Computed values

Task: estimate the DD-RSH-CAM result for Mn substituting for Ga (MnGa) in wurtzite gallium mononitride (P6_3mc, no. 186).
Answer: shortest Mn–N separation, defect charge +2 1.88 Å, Mn dopant offset from the lattice site at q = +2 0.02 Å, shortest Mn–N separation, defect charge +1 1.93 Å, Mn dopant offset from the lattice site at q = +1 0.04 Å, shortest Mn–N separation, defect charge 0 1.93 Å and Mn dopant offset from the lattice site at q = 0 0.04 Å

Task: estimate the r2SCAN+rVV10 result for a Mn interstitial (Mn(i)) in h-boron nitride.
Answer: shortest Mn–N separation, defect charge +2 2.31 Å, shortest Mn–N separation, defect charge +1 2.31 Å, shortest Mn–B separation, defect charge 0 2.27 Å and shortest Mn–N separation, defect charge -1 2.00 Å